DFT results

formula, symmetry, system, theory, result
monoclinic NaSr₂LaSe₄, "P2/m, monoclinic", -1.5% biaxial strain parallel to (001), MS1, "energy relative to the unstrained cell 3.659 meV/atom; mean in-plane stress, positive in tension -1.205 GPa"
tetragonal MgZnTe₂, "P4̄m2, tetragonal", under uniaxial strain of +2.4% in the [001] direction, r2SCAN, "energy relative to the unstrained cell 1.931 meV/atom; uniaxial stress, positive in tension 0.891 GPa"